Within r²SCAN, titanium silicon carbide MAX phase (remark: not checked against measurements) is found to have a specific Sharvin conductance, (0001) plane of 0.474 ×10¹⁵ S/m², a specific Sharvin conductance, (10-10) plane of 0.468 ×10¹⁵ S/m², a specific Sharvin conductance, (11-20) plane of 0.471 ×10¹⁵ S/m², a specific Sharvin conductance, (10-11) plane of 0.479 ×10¹⁵ S/m² and a mean ballistic G/A, averaged over all planes of 0.500 ×10¹⁵ S/m².
hexagonal niobium diboride (r2SCAN structure) was studied in r²SCAN + SOC, where its specific Sharvin conductance, (0001) plane equals 1.26 ×10¹⁵ S/m², its specific Sharvin conductance, (10-10) plane equals 1.23 ×10¹⁵ S/m², its specific Sharvin conductance, (11-20) plane equals 1.24 ×10¹⁵ S/m² and its specific Sharvin conductance, (10-11) plane equals 1.23 ×10¹⁵ S/m².
CsCl-type YIn (r2SCAN structure) was studied in r²SCAN, where its specific Sharvin conductance, (001) plane equals 0.325 ×10¹⁵ S/m², its specific Sharvin conductance, (110) plane equals 0.338 ×10¹⁵ S/m² and its specific Sharvin conductance, (111) plane equals 0.335 ×10¹⁵ S/m².
Within LAK, LaTe2 (lanthanum ditelluride) (Pma2, No. 28) (r2SCAN structure, axes b < a < c) (remark: without dispersion, so weakly bound layers or chains may lie too far apart; its Fermi surface is small, so slight doping could change this greatly) is found to have a specific Sharvin conductance, (001) plane of 0.00312 ×10¹⁵ S/m², a specific Sharvin conductance, (100) plane of 0.0170 ×10¹⁵ S/m², a specific Sharvin conductance, (010) plane of 0.0124 ×10¹⁵ S/m², a specific Sharvin conductance, (110) plane of 0.0121 ×10¹⁵ S/m², a specific Sharvin conductance, (101) plane of 0.0127 ×10¹⁵ S/m² and a specific Sharvin conductance, (011) plane of 0.0114 ×10¹⁵ S/m².
Within r²SCAN, Ca5Ag3 (I4/mcm, No. 140) (r2SCAN structure) is found to have a specific Sharvin conductance, (001) plane of 0.329 ×10¹⁵ S/m², a specific Sharvin conductance, (100) plane of 0.369 ×10¹⁵ S/m², a specific Sharvin conductance, (110) plane of 0.369 ×10¹⁵ S/m², a specific Sharvin conductance, (101) plane of 0.363 ×10¹⁵ S/m² and a specific Sharvin conductance, (111) plane of 0.367 ×10¹⁵ S/m².
Within HSE, Mo3Al2C (P4132, No. 213) (r2SCAN structure) is found to have a specific Sharvin conductance, (001) plane of 0.328 ×10¹⁵ S/m², a specific Sharvin conductance, (110) plane of 0.315 ×10¹⁵ S/m² and a specific Sharvin conductance, (111) plane of 0.321 ×10¹⁵ S/m².
Within HSE, CrB-type tantalum monoboride (r2SCAN structure, axes c < a < b) is found to have a specific Sharvin conductance, (001) plane of 0.554 ×10¹⁵ S/m², a specific Sharvin conductance, (100) plane of 0.438 ×10¹⁵ S/m², a specific Sharvin conductance, (010) plane of 0.545 ×10¹⁵ S/m², a specific Sharvin conductance, (110) plane of 0.455 ×10¹⁵ S/m², a specific Sharvin conductance, (101) plane of 0.483 ×10¹⁵ S/m² and a specific Sharvin conductance, (011) plane of 0.555 ×10¹⁵ S/m².
Within LAK, La2InSi2 (Pbam, No. 55) (r2SCAN structure, axes c < a < b) is found to have a specific Sharvin conductance, (001) plane of 0.340 ×10¹⁵ S/m², a specific Sharvin conductance, (100) plane of 0.149 ×10¹⁵ S/m², a specific Sharvin conductance, (010) plane of 0.183 ×10¹⁵ S/m², a specific Sharvin conductance, (110) plane of 0.157 ×10¹⁵ S/m², a specific Sharvin conductance, (101) plane of 0.301 ×10¹⁵ S/m² and a specific Sharvin conductance, (011) plane of 0.329 ×10¹⁵ S/m².
Li2BaMg2Si2 (R-3m, No. 166) (r2SCAN structure) was studied in r²SCAN (remark: its Fermi surface is small, so slight doping could change this greatly; it has a gap, or nearly one, in some functional, so may be no metal), where its specific Sharvin conductance, (0001) plane equals 0.0255 ×10¹⁵ S/m², its specific Sharvin conductance, (10-10) plane equals 0.0271 ×10¹⁵ S/m², its specific Sharvin conductance, (11-20) plane equals 0.0271 ×10¹⁵ S/m² and its specific Sharvin conductance, (10-11) plane equals 0.0270 ×10¹⁵ S/m².
BaRh2B2 (I4/mmm, No. 139) (r2SCAN structure) was studied in LAK, where its specific Sharvin conductance, (001) plane equals 0.180 ×10¹⁵ S/m², its specific Sharvin conductance, (100) plane equals 0.282 ×10¹⁵ S/m², its specific Sharvin conductance, (110) plane equals 0.309 ×10¹⁵ S/m², its specific Sharvin conductance, (101) plane equals 0.277 ×10¹⁵ S/m² and its specific Sharvin conductance, (111) plane equals 0.305 ×10¹⁵ S/m².
Within r²SCAN + SOC, YCoAl2 (Cmcm) (r2SCAN structure, axes a < c < b) is found to have a specific Sharvin conductance, (001) plane of 0.524 ×10¹⁵ S/m², a specific Sharvin conductance, (100) plane of 0.632 ×10¹⁵ S/m², a specific Sharvin conductance, (010) plane of 0.393 ×10¹⁵ S/m², a specific Sharvin conductance, (110) plane of 0.613 ×10¹⁵ S/m², a specific Sharvin conductance, (101) plane of 0.619 ×10¹⁵ S/m² and a specific Sharvin conductance, (011) plane of 0.513 ×10¹⁵ S/m².
Within GGA-PBEsol, KCu4Se3 (P4/mmm) (r2SCAN structure) is found to have a specific Sharvin conductance, (001) plane of 0.101 ×10¹⁵ S/m², a specific Sharvin conductance, (100) plane of 0.287 ×10¹⁵ S/m², a specific Sharvin conductance, (110) plane of 0.272 ×10¹⁵ S/m², a specific Sharvin conductance, (101) plane of 0.271 ×10¹⁵ S/m² and a specific Sharvin conductance, (111) plane of 0.264 ×10¹⁵ S/m².
RuSb (Pnma) was studied in GGA-PBEsol (remark: not checked against measurements), where its specific Sharvin conductance, (001) plane equals 0.579 ×10¹⁵ S/m², its specific Sharvin conductance, (100) plane equals 0.527 ×10¹⁵ S/m², its specific Sharvin conductance, (010) plane equals 0.745 ×10¹⁵ S/m², its specific Sharvin conductance, (110) plane equals 0.715 ×10¹⁵ S/m², its specific Sharvin conductance, (101) plane equals 0.524 ×10¹⁵ S/m² and its specific Sharvin conductance, (011) plane equals 0.745 ×10¹⁵ S/m².
Within r²SCAN, HfRuSi (Ima2, No. 46) (r2SCAN structure, axes c < a < b) is found to have a specific Sharvin conductance, (001) plane of 0.148 ×10¹⁵ S/m², a specific Sharvin conductance, (100) plane of 0.390 ×10¹⁵ S/m², a specific Sharvin conductance, (010) plane of 0.115 ×10¹⁵ S/m², a specific Sharvin conductance, (110) plane of 0.344 ×10¹⁵ S/m², a specific Sharvin conductance, (101) plane of 0.294 ×10¹⁵ S/m² and a specific Sharvin conductance, (011) plane of 0.149 ×10¹⁵ S/m².
Ca2Pt2Cd (Immm, No. 71) (r2SCAN structure, axes a < b < c) was studied in LAK, where its specific Sharvin conductance, (111) plane equals 0.552 ×10¹⁵ S/m².
Within LAK, Li2Si (R-3m) (r2SCAN structure) is found to have a specific Sharvin conductance, (0001) plane of 0.181 ×10¹⁵ S/m², a specific Sharvin conductance, (10-10) plane of 0.388 ×10¹⁵ S/m², a specific Sharvin conductance, (11-20) plane of 0.381 ×10¹⁵ S/m² and a specific Sharvin conductance, (10-11) plane of 0.381 ×10¹⁵ S/m².
Ni3Sn (Pmmn, No. 59) (r2SCAN structure, axes a < c < b) was studied in GGA-PBEsol, where its specific Sharvin conductance, (001) plane equals 0.755 ×10¹⁵ S/m², its specific Sharvin conductance, (100) plane equals 0.777 ×10¹⁵ S/m², its specific Sharvin conductance, (010) plane equals 0.675 ×10¹⁵ S/m², its specific Sharvin conductance, (110) plane equals 0.765 ×10¹⁵ S/m², its specific Sharvin conductance, (101) plane equals 0.815 ×10¹⁵ S/m² and its specific Sharvin conductance, (011) plane equals 0.701 ×10¹⁵ S/m².
LuNi4P2 (P42/mnm) (r2SCAN structure) was studied in LAK, where its specific Sharvin conductance, (001) plane equals 0.521 ×10¹⁵ S/m², its specific Sharvin conductance, (100) plane equals 0.401 ×10¹⁵ S/m², its specific Sharvin conductance, (110) plane equals 0.425 ×10¹⁵ S/m², its specific Sharvin conductance, (101) plane equals 0.505 ×10¹⁵ S/m² and its specific Sharvin conductance, (111) plane equals 0.489 ×10¹⁵ S/m².
YZn3 (Pnma, No. 62) (r2SCAN structure, axes b < a < c) was studied in HSE, where its specific Sharvin conductance, (111) plane equals 0.459 ×10¹⁵ S/m².
orthorhombic molybdenum digermanide (r2SCAN structure, axes b < a < c) was studied in GGA-PBEsol, where its specific Sharvin conductance, (111) plane equals 0.103 ×10¹⁵ S/m².
NaTl-type LiIn (r2SCAN structure) was studied in r²SCAN + SOC (remark: the lattice has imaginary phonons at 295 K in one or more functionals), where its specific Sharvin conductance, (001) plane equals 0.150 ×10¹⁵ S/m², its specific Sharvin conductance, (110) plane equals 0.151 ×10¹⁵ S/m² and its specific Sharvin conductance, (111) plane equals 0.148 ×10¹⁵ S/m².
Within LAK, LaRu2Al2B (P4/mmm, No. 123) (r2SCAN structure) is found to have a specific Sharvin conductance, (001) plane of 0.339 ×10¹⁵ S/m², a specific Sharvin conductance, (100) plane of 0.285 ×10¹⁵ S/m², a specific Sharvin conductance, (110) plane of 0.272 ×10¹⁵ S/m², a specific Sharvin conductance, (101) plane of 0.323 ×10¹⁵ S/m² and a specific Sharvin conductance, (111) plane of 0.301 ×10¹⁵ S/m².
Rb5Cd2Tl11 (Amm2, No. 38) (r2SCAN structure, axes a < c < b) was studied in HSE (remark: it may really have a gap in this method), where its specific Sharvin conductance, (111) plane equals 0.201 ×10¹⁵ S/m².
Within LAK, Hf2Pd2In (P4/mbm, No. 127) (r2SCAN structure) is found to have a specific Sharvin conductance, (001) plane of 0.714 ×10¹⁵ S/m², a specific Sharvin conductance, (100) plane of 0.282 ×10¹⁵ S/m², a specific Sharvin conductance, (110) plane of 0.259 ×10¹⁵ S/m², a specific Sharvin conductance, (101) plane of 0.663 ×10¹⁵ S/m² and a specific Sharvin conductance, (111) plane of 0.625 ×10¹⁵ S/m².
Within r²SCAN + SOC, Mg (magnesium) (I4/mmm, No. 139) (remark: not checked against measurements; the lattice has imaginary phonons at 295 K in one or more functionals) is found to have a specific Sharvin conductance, (001) plane of 0.921 ×10¹⁵ S/m², a specific Sharvin conductance, (100) plane of 0.917 ×10¹⁵ S/m², a specific Sharvin conductance, (110) plane of 0.919 ×10¹⁵ S/m², a specific Sharvin conductance, (101) plane of 0.918 ×10¹⁵ S/m², a specific Sharvin conductance, (111) plane of 0.919 ×10¹⁵ S/m² and a mean ballistic G/A, averaged over all planes of 0.916 ×10¹⁵ S/m².
Within r²SCAN + SOC, Na2AuSn3 (P63/mmc) (r2SCAN structure) is found to have a specific Sharvin conductance, (0001) plane of 0.0888 ×10¹⁵ S/m², a specific Sharvin conductance, (10-10) plane of 0.0880 ×10¹⁵ S/m², a specific Sharvin conductance, (11-20) plane of 0.0919 ×10¹⁵ S/m² and a specific Sharvin conductance, (10-11) plane of 0.0864 ×10¹⁵ S/m².
Re3N (P-6m2, No. 187) was studied in HSE (remark: not checked against measurements), where its specific Sharvin conductance, (0001) plane equals 0.977 ×10¹⁵ S/m², its specific Sharvin conductance, (10-10) plane equals 0.707 ×10¹⁵ S/m², its specific Sharvin conductance, (11-20) plane equals 0.717 ×10¹⁵ S/m², its specific Sharvin conductance, (10-11) plane equals 0.794 ×10¹⁵ S/m² and its mean ballistic G/A, averaged over all planes equals 0.860 ×10¹⁵ S/m².
Within LAK, BaCd11 (I41/amd) (r2SCAN structure) is found to have a specific Sharvin conductance, (001) plane of 0.213 ×10¹⁵ S/m², a specific Sharvin conductance, (100) plane of 0.252 ×10¹⁵ S/m², a specific Sharvin conductance, (110) plane of 0.244 ×10¹⁵ S/m², a specific Sharvin conductance, (101) plane of 0.233 ×10¹⁵ S/m² and a specific Sharvin conductance, (111) plane of 0.241 ×10¹⁵ S/m².
Within r²SCAN + SOC, Ta2B (ditantalum boride) (I4/mcm, No. 140) (r2SCAN structure) (remark: the lattice has imaginary phonons at 295 K in one or more functionals) is found to have a specific Sharvin conductance, (001) plane of 0.756 ×10¹⁵ S/m², a specific Sharvin conductance, (100) plane of 0.449 ×10¹⁵ S/m², a specific Sharvin conductance, (110) plane of 0.429 ×10¹⁵ S/m², a specific Sharvin conductance, (101) plane of 0.685 ×10¹⁵ S/m² and a specific Sharvin conductance, (111) plane of 0.628 ×10¹⁵ S/m².
Within r²SCAN, Heusler Pd2ScAl (Fm-3m) (r2SCAN structure) (remark: the lattice has imaginary phonons at 295 K in one or more functionals) is found to have a specific Sharvin conductance, (001) plane of 0.682 ×10¹⁵ S/m², a specific Sharvin conductance, (110) plane of 0.785 ×10¹⁵ S/m² and a specific Sharvin conductance, (111) plane of 0.853 ×10¹⁵ S/m².
Within GGA-PBEsol, Ba2BiSb2 (Immm) (r2SCAN structure, axes a < b < c) (remark: without dispersion, so weakly bound layers or chains may lie too far apart) is found to have a specific Sharvin conductance, (111) plane of 0.286 ×10¹⁵ S/m².
Sr3In4Pb (Cmcm, No. 63) (r2SCAN structure, axes a < b < c) was studied in r²SCAN, where its specific Sharvin conductance, (111) plane equals 0.114 ×10¹⁵ S/m².